KTl2AgH4 in Imm2 by DFT (PBEsol) (remark: doubtful: the gap is so narrow that the bands may be inverted) => hole mass (harmonic mean over directions) 0.395 m_e
SrCa8Bi6 in R-3 by DFT (r2SCAN) => hole mass (harmonic mean over directions) 0.234 m_e
Sb2SeTe2 in C2/m, nanosheet, 2 layers by DFT-LDA (remark: doubtful: the gap is so narrow that the bands may be inverted) => hole mass (harmonic mean over directions) 0.214 m_e
Cs4F3Br in Pmmm by HSEsol (remark: doubtful) => hole mass (harmonic mean over directions) 1.066 m_e